Calculated properties

We ran r2SCAN on a zinc atom occupying a gallium lattice site in tetragonal GaRhMg<sub>4</sub> (space group I4/mcm, tetragonal) (1 of 4 replaced) (remark: doubtful) and found that its substitution energy E<sub>sub</sub> is 0.33 eV.
We ran r2SCAN on a strontium atom occupying a calcium lattice site (8-fold site) in tetragonal Ag<sub>5</sub>MgCa<sub>4</sub> (space group P4/mmm, tetragonal) (1 of 16 replaced) and found that its substitution energy E<sub>sub</sub> is 0.19 eV.
We ran PBEsol on a tungsten atom occupying a zirconium lattice site in rhombohedral TaZr<sub>3</sub>Ca<sub>4</sub>N<sub>8</sub> (space group R-3m, rhombohedral) (1 of 6 replaced) and found that its substitution energy E<sub>sub</sub> is 3.34 eV.
When a boron atom occupying a germanium lattice site in chalcopyrite ZnGeP<sub>2</sub> (1 of 8 replaced) is calculated with r2SCAN+rVV10, the substitution energy E<sub>sub</sub> is 0.89 eV.
When a calcium atom occupying a strontium lattice site in tetragonal Ag<sub>2</sub>SrBaTe<sub>2</sub>F<sub>2</sub> (space group P4mm, tetragonal) (1 of 4 replaced) is calculated with optB88-vdW, the substitution energy E<sub>sub</sub> is 0.44 eV.
We ran BEEF-vdW on a chlorine atom occupying a tellurium lattice site (site 2 of 2) in cubic Pd<sub>13</sub>Te<sub>3</sub> (space group Fd-3m, cubic) (1 of 6 replaced) (remark: doubtful: it includes the strain energy of another functional's geometry) and found that its substitution energy E<sub>sub</sub> is 1.63 eV.
When Cr substituting for W in WP2 (space group Cmc21) (1 in 12) is calculated with r2SCAN, the substitution energy E<sub>sub</sub> is 0.44 eV.
We ran HSE06 on a scandium atom occupying an yttrium lattice site (6-fold site) in hexagonal Ga<sub>2</sub>Ni<sub>3</sub>Y (space group P6/mmm, hexagonal) (1 of 6 replaced) and found that its substitution energy E<sub>sub</sub> is 0.20 eV.
When a bromine atom occupying a sulfur lattice site (next to 2 Cu and 2 Ge) in orthorhombic Cu<sub>2</sub>GeS<sub>3</sub> (space group Imm2, orthorhombic) (1 of 15 replaced) is calculated with PBEsol, the substitution energy E<sub>sub</sub> is 0.88 eV.
When a boron atom occupying a beryllium lattice site in monoclinic SnBePAs (space group Cc, monoclinic) (1 of 8 replaced) is calculated with MACE-MPA-0 (machine-learned potential), the substitution energy E<sub>sub</sub> is 1.16 eV.
We ran PET-OMat-S+D3(BJ) (machine-learned potential) on S substituting for N (next to 4 Sc) in ScAlN2 (space group R3m) (1 in 16) and found that its substitution energy E<sub>sub</sub> is 1.19 eV.
When a chlorine atom occupying a sulfur lattice site (4-fold site) in monoclinic NaAsS<sub>2</sub> (space group Cc, monoclinic) (1 of 16 replaced) is calculated with PET-OMat-S (machine-learned potential), the substitution energy E<sub>sub</sub> is -0.33 eV.